Computed values

Formula & Space group & Case & Functional & Remark & Result & observed \\
\hline
Au3Ag4Sn2 & C2/m & - & PET-OMAD-S (machine-learned potential) & - & V/N 18.1 Å3/atom & - \\
HfMn₄Ga & #216 & - & r2SCAN meta-GGA & doubtful: the cells may be in different spin or electronic states, so their differences needn't come from the stated change & density of states within about 0.4 eV of the Fermi energy 1.081 states/eV per atom; spin polarization near the Fermi level 6.04 %; maximum spin magnetic moment on a single atom 1.967 μ_B & - \\
Ti₃Nb₃Al₁₀ & #65 & hafnium incorporated on the niobium sublattice (next to 12 Al), 1 in 6 & r2SCAN meta-GGA & - & energy of substitution -0.10 eV & - \\
2H delafossite AgAlO₂(101̄0) slab & - & 10.0 Å film & HSE06 hybrid DFT & - & average nearest-neighbor distance 1.933 Å; geometric slab thickness excluding atomic radii 9.543 Å; shortest interatomic distance 1.823 Å & - \\
PbTiO₃(0 1 0) slab & #12 & 7.6 Å film & DFT-LDA & doubtful: it includes the strain energy of another functional's geometry & E_surf 0.71 J m-2 & - \\
B2 RhAl & #221 & titanium incorporated on the aluminum sublattice, 1 in 16 & DFT (PBEsol) & - & density of states within about 0.4 eV of the Fermi energy 0.391 states/eV per atom & - \\
Y₂RuIn₃ & #194 & - & r2SCAN meta-GGA & - & theoretical band gap E_g 0.00 eV & - \\
La₂Sc(101̄0) slab & #155 & 5.3 Å film & DFT-LDA & doubtful: it includes the strain energy of another functional's geometry & E_surf 0.96 J m-2 & - \\
Hf₂VCN₂ & #156 & tantalum incorporated on the hafnium sublattice (next to 6 N), 1 in 8 & r2SCAN+SOC & doubtful: the cells may differ in a second way, such as a distortion that only some of them made, so their differences needn't come from the stated change & energy of substitution 1.75 eV & - \\
C15 TiCo₂ & - & chromium incorporated on the cobalt sublattice, 6.25% Cr & MS0 & - & density of states within about 0.4 eV of the Fermi energy 1.213 states/eV per atom & - \\
double perovskite Ca₂NiWO₆ & - & platinum incorporated on the nickel sublattice, 1 in 4 & r2SCAN+rVV10 & - & net spin magnetization integrated over the cell 6 μ_B; maximum spin magnetic moment on a single atom 1.679 μ_B & - \\
quadruple perovskite CaCu₃Mn₄O₁₂ & - & - & LDA+U & - & maximum spin magnetic moment on a single atom 3.248 μ_B & - \\
TiPd₂ & #139 & indium incorporated on the titanium sublattice, 1 in 9 & r2SCAN meta-GGA & - & density of states within about 0.4 eV of the Fermi energy 0.587 states/eV per atom & - \\
Ti₅Pt₅Ge₃Si₂ & #160 & gold incorporated on the platinum sublattice (site 2 of 5), 20% Au & BLYP & - & net spin magnetization integrated over the cell 0.916 μ_B; maximum spin magnetic moment on a single atom 0.700 μ_B & - \\
ScSiSe3 & R-3 & sheet, 4 layers & HSE06+D3(BJ) & - & electron effective mass m* 0.49 mₑ & - \\
SrAg₉Zn₃ & #12 & neutral zinc vacancy defect (10-fold site), 26-atom cell, from the pure elements & r2SCAN meta-GGA & - & E_f 0.96 eV & - \\
Sr₂ZnPBi & #11 & - & HSE06 hybrid DFT & - & theoretical band gap E_g 0.78 eV & - \\
Hf₂ZnIn & - & slab cut parallel to the (110) plane, about 8 Å thick, with Ga for the outermost In & HISS+SOC & - & work function 3.90 eV & - \\
KAgCl₃ & #15 & neutral silver interstitial, 30-atom cell & r2SCAN+D3(BJ)-ATM & - & maximum spin magnetic moment on a single atom 0.144 μ_B & - \\
Nb & Cccm & - & r2SCAN meta-GGA & - & lattice parameter a 2.903 Å; b-axis lattice constant 5.242 Å; unit-cell edge length c 14.57 Å; ρ_calc 8.349 g/cm³; average nearest-neighbor distance 2.832 Å; shortest interatomic distance 2.832 Å & Nb (Im-3m): density = 8.57 g/cm³ (at STP) \\
ZrTaC2 & R-3m & - & r2SCAN meta-GGA & - & lattice parameter a 3.237 Å; unit-cell edge length c 31.78 Å & - \\
Zr₃SiN(1 0 0) slab & #63 & 6.9 Å film & DFT-LDA & - & density of states within about 0.2 eV of the Fermi energy 0.923 states/eV per atom & - \\
URhSn & #189 & - & DFT (PBEsol) & - & theoretical band gap E_g 0.00 eV & - \\
MoPtPdNi(1 1 0) slab & #99 & 3.8 Å film & r2SCAN meta-GGA & - & work function 4.82 eV & - \\
Cd₅HgS₃Se₃ & #8 & neutral sulfur interstitial, 36-atom cell & DFT (PBEsol) & - & theoretical widest DOS gap near the Fermi level E_F 0.394 eV; theoretical occupied-unoccupied gap 0.394 eV & - \\
Ti₃InO & #63 & - & SG4 & - & density of states within about 0.4 eV of the Fermi energy 0.668 states/eV per atom & - \\
Y₅RhAu₄(1 0 1) slab & #123 & 10.3 Å film & r2SCAN meta-GGA & - & work function 3.59 eV & - \\
CrAsSe & #29 & - & r2SCAN meta-GGA & - & maximum spin magnetic moment on a single atom 3.071 μ_B & - \\
LuPo(1 1 0) slab & #225 & 13.0 Å film & r2SCAN meta-GGA & - & work function 3.35 eV & - \\
YZnGe & #194 & aluminum incorporated on the zinc sublattice, 1 in 12 & HSE03 & - & density of states within about 0.4 eV of the Fermi energy 0.220 states/eV per atom & - \\
GeS₂ & #122 & rhodium incorporated on the germanium sublattice, 1 in 10 & HSE06 hybrid DFT & doubtful: it includes the strain energy of another functional's geometry & energy of substitution 2.04 eV & - \\
β-Hg & - & neutral hydrogen interstitial defect, 32-atom cell, from the pure elements & vdW-DF2 & doubtful: it includes the strain energy of another functional's geometry & E_f 1.65 eV & - \\